Calculated properties

crystal; symmetry; method; result
ordered LiCu2Ge0.25Si0.75; #221; r²SCAN; volume 12 Å³ per atom
BaO6RbTaTi; #36; r²SCAN; "density 6.65 g/cm³; energy above competing phases 23 meV/atom; cohesive energy 6.37 eV/atom"
MgOs2O6; P42/mnm; r²SCAN; "largest atomic moment 1.03 μB; magnetisation 0.00 T; lead of parallel spins over the best other order -145 meV per magnetic atom"
Bi5Ge3O30Pd2Sb5; #5; Meep, on r²SCAN+rVV10 with the gap of HSE06; "wire-grid extinction ratio at 193 nm 59.6 dB; wire-grid transmittance at 193 nm 28 %"